Calculated properties

[PET-OMat-S (machine-learned potential)] SrCaP4 in C2, #5, pressurized to 1 GPa (remark: doubtful: it relaxed to a cell whose proportions differ from the given one's by over 8%): cell volume per atom = 21.8 A^3/atom
[SCAN] full-Heusler VFe2Al, -0.5% biaxial strain parallel to (001): computed lowest direct band-gap energy E_dir = 0.586 eV
[LAK] Ba2ZrS2Te2 in I4/mmm (remark: doubtful: it includes the strain energy of another functional's geometry): formation energy from the elements = -1.95 eV per atom
[PBEsol] GaAl3P2As2 in Cmm2, #35: formation energy from the elements = -0.46 eV per atom
[PET-MAD-S 1.6 (machine-learned potential)] PbGe3C2 in P3m1, #156: formation energy from the elements = 0.79 eV per atom
[HSE06+D3] Ga4Al4Te3SeS4 in P3m1, #156, under uniaxial strain of -3% in the [11-20] direction: electron effective mass m* = 0.53 mₑ
[r²SCAN+D3(BJ)] C4H4Br2 in P-1, on the lattice of C4H4I2: harmonic mean of the directional hole effective masses = 4.238 mₑ
[MS0] Ba2PdIn7 in P-4m2, #115 (remark: doubtful): DOS within ~0.2 eV of E_F = 0.374 states/eV per atom
[HSE06] Co2Pt3Ni2 in I4mm, #107, under uniaxial strain of +1.2% in the [110] direction: net magnetization = 1.00 μ_B/atom
[v2-sregTM] PtNi4 in I4/m, #87, +0.8% biaxial strain parallel to (001): computed energy band gap = 0.00 eV
[r2SCAN] W3ReMn8 in P3m1, #156 (remark: doubtful: two programs disagree under PBEsol): reflectivity at 589 nm = 67.90 %, extinction coefficient at 589 nm = 4.577, extinction coefficient at 193 nm = 2.758
[r2SCAN] Cu2InAlO4 in P2/m, +1% biaxial strain in the (100) plane, other dimensions held: average nearest-neighbour interatomic distance = 1.906 Å, d_min(O–first shell) = 1.858 Å, largest O–ligand distance in the first coordination shell = 2.189 Å
[HSE06] Li2BeSn in F-43m, #216 (remark: doubtful): computed lowest direct band-gap energy E_dir = 1.232 eV
[PBEsol] Ta3Ge in I-4, #82, +3% biaxial strain parallel to (001): cell volume per atom = 17.7 A^3/atom
[PBEsol+DMFT] Ti4Mn3Pd in P4/mmm, #123, under uniaxial strain of +0.8% in the [110] direction: computed energy band gap = 0.00 eV
[HSE06+D3(BJ)] C6H14N4O4Se2 in P-1, #2 (remark: doubtful: it includes the strain energy of another functional's geometry): formation energy from the elements = -0.40 eV per atom